Calculated properties

Cr8 Cu1 Fe2 Ni1 S16 in R3m, #160 by DFT (r2SCAN) → effective hole mass parallel to the ab plane 5.6 m0
Y3Au2In9 in Immm by DFT (r2SCAN) → free-carrier plasma energy without interband screening 3.60 eV, minimum unscreened plasma energy over polarizations 2.70 eV, lowest plasmon energy 11.88 eV, quasi-static Q_LSPR (−ε_1/ε_2) at 633 nm 0.19, solar absorptance at zero transmittance 36 %, luminous transmittance of a 10 nm thick film 16 %
Bi2 S6 Sn3 in C2/m, #12 by r2SCAN+rVV10 → bulk modulus B 38 GPa
Mg5 Sn6 in Immm, #71 by DFT (r2SCAN) → free-carrier plasma energy without interband screening 8.24 eV, minimum unscreened plasma energy over polarizations 7.61 eV, lowest plasmon energy 12.83 eV, quasi-static Q_LSPR (−ε_1/ε_2) at 633 nm 5.2, solar absorptance at zero transmittance 14 %, luminous transmittance of a 10 nm thick film 44 %
Br5 Cs2 I1 Nb1 in I4mm, #107 by r2SCAN+rVV10 → energy above the ground-state hull 5 meV/atom, cohesive energy E_c 3.43 eV per atom, density 4.58 g/cm³, SOC-corrected formation energy -1.513 eV per atom
Mn2 Se4 Y1 in Cmcm, #63 by DFT (r2SCAN) → volume per atom 22.0 Å³/atom
O7 P2 Y1 in Pa-3, #205 by DFT (r2SCAN) → bulk modulus B 89 GPa
Au1 Ca3 Ni8 in R3m, #160 by DFT (r2SCAN) → Ni–Ni nearest-neighbor distance 2.45 Å, closest Ca–Ni contact distance 2.80 Å, closest Ni–Au contact distance 2.83 Å
Ti5Co6In in Cmmm by DFT (r2SCAN) → ω_p 2.40 eV, r.m.s. Fermi speed 2.85 ×10⁵ m/s, resistivity–mean free path product (ρλ) 26.6 ×10⁻¹⁶ Ω m², minimum plasma frequency 2.07 eV, ħω_p (max) 2.74 eV, ρ_0λ along the best axis 21.6 ×10⁻¹⁶ Ω m²
Ag2 Ga1 Sr1 Zn1 in Imm2, #44 by DFT (r2SCAN) → strontium 4d density of states at the Fermi energy per eV per strontium atom 0.46, silver 4d density of states at the Fermi energy per eV per silver atom 0.050, zinc 3d density of states at the Fermi energy per eV per zinc atom 0.010, gallium 4s density of states at the Fermi energy per eV per gallium atom 0.045, gallium 4p density of states at the Fermi energy per eV per gallium atom 0.84
As2 Nb3 in P4/m, #83 by DFT (r2SCAN) → σ_abs/V for a small spherical nanoparticle in water at λ = 400–700 nm 14 μm²/μm³, σ_abs/V for a small spherical nanoparticle in water at λ = 700–1350 nm 4.8 μm²/μm³
C20H20S4Sn in I-4 by hybrid DFT (HSE06) → calculated E_g 4.65 eV
C6H20Cl4N4 in C2/m, #12 by r2SCAN+rVV10 → calculated E_g 4.18 eV
Ca5 In3 in P-62m, #189 by DFT (r2SCAN) → real dielectric function ε_1(633 nm) -6.8, ε″(633 nm) 10
Mg2 Pt3 Sr1 in P6/mmm, #191 by DFT (r2SCAN) → real dielectric function ε_1(633 nm) -9.3, ε″(633 nm) 16
Co1 Ga2 Pd1 in P4/mmm, #123 by DFT (r2SCAN) → avg. Im ε_inter for λ from 800 to 2500 nm 13